First-principles data

When ordered Mg$_{0.5}$Cd$_{0.5}$Te(010) surface (C2/m, monoclinic) (10.5 Å film) is calculated with DFT (r2SCAN), the work function is 4.83 eV. We ran hybrid DFT (HSE06) on a sheet of HfMoSn2Se8 (C2/m) (2 layers) (remark: not the ground state) and found that its work function is 6.15 eV. We ran DFT (PBEsol) on Pt$_{4}$NiCu$_{4}$(001) surface (I4/mmm, tetragonal) (5.5 Å film) and found that its work function is 5.25 eV. When BaCu$_{2}$In(11$\bar{2}$0) surface (R$\bar{3}$m, rhombohedral) (4.5 Å film) is calculated with DFT (r2SCAN), the work function is 3.02 eV. We ran DFT (PBEsol) on the (001) surface of Hf2CoN2 (I4/mmm) (11.6 Å film) and found that its work function is 2.86 eV. When CoPt(001) surface (P4/nmm, tetragonal) (14.4 Å film) is calculated with DFT-LDA, the work function is 5.64 eV. When Sc$_{3}$Ir$_{2}$Co(010) surface (Cmmm, orthorhombic) (6.7 Å film) is calculated with DFT (r2SCAN), the work function is 4.16 eV. When the (001) surface of BaPtGa (P213) (3.4 Å film) is calculated with r2SCAN+rVV10+SOC, the work function is 2.98 eV. We ran DFT (PBEsol) on Mo$_{3}$Ag(010) surface (Cmmm, orthorhombic) (6.5 Å film) and found that its work function is 4.68 eV. We ran N12 on Hf$_{2}$TaNbGe$_{2}$(001) surface (Immm, orthorhombic) (7.3 Å film) and found that its work function is 3.02 eV. We ran GAM on Au$_{4}$Cu$_{5}$Zn(010) surface (C2/m, monoclinic) (3.9 Å film) and found that its work function is 4.64 eV. When ThCrS$_{3}$(001) surface (Pnma, orthorhombic) (5.8 Å film) is calculated with DFT (PBEsol) (remark: not the ground state), the work function is 4.57 eV. When Sc$_{3}$CoAl$_{3}$Sn$_{2}$(10$\bar{1}$0) surface (P$\bar{6}$2m, hexagonal) (6.0 Å film) is calculated with DFT (r2SCAN), the work function is 4.02 eV. We ran DFT-LDA on MnIr$_{2}$Ni$_{6}$(010) surface (P$\bar{1}$, triclinic) (8.5 Å film) (remark: not the ground state; doubtful) and found that its work function is 4.97 eV. We ran DFT (r2SCAN) on a (100)-oriented slab of WRh$_{2}$Co (about 8 Å thick ({0001} on the underlying hexagonal axes), with Ir for the outermost Co) (remark: doubtful) and found that its work function is 5.34 eV. When the (110) surface of MoNi2Zn (P4/mmm) (5.6 Å film) is calculated with DFT-LDA, the work function is 4.83 eV. We ran DFT (PBEsol) on Mg$_{3}$Au$_{2}$Ag$_{2}$(10$\bar{1}$1) surface (R$\bar{3}$m, rhombohedral) (11.7 Å film) and found that its work function is 3.73 eV. When the (110) surface of VRuCoGa (P4mm) (8.4 Å film) is calculated with DFT (PBEsol), the work function is 4.80 eV. When tungsten diarsenide(010) surface (C2/m, monoclinic) (8.2 Å film) is calculated with DFT (PBEsol), the work function is 4.85 eV. We ran TM on HfZrBi(110) surface (I4mm, tetragonal) (13.2 Å film) and found that its work function is 3.83 eV. When the (110) surface of Mn3Co (Fm-3m) (4.0 Å film) is calculated with r2SCAN+rVV10, the work function is 4.02 eV. When Mg$_{4}$AgGa$_{5}$(101) surface (P4/mmm, tetragonal) (8.9 Å film) is calculated with r2SCAN+SOC, the work function is 3.92 eV. We ran DFT (PBEsol) on Cu2 Er1 In1(110) surface (Fm-3m, #225) (9.2 Å film) and found that its work function is 3.31 eV. We ran DFT (r2SCAN) on ZrTaC$_{2}$(010) surface (Pmmn, orthorhombic) (6.8 Å film) and found that its work function is 3.36 eV.